First-principles data

We ran PBEsol on WNbTa2C3 (No. 160) (remark: without LO-TO splitting) and found that its highest zone-center phonon is 696 cm-1.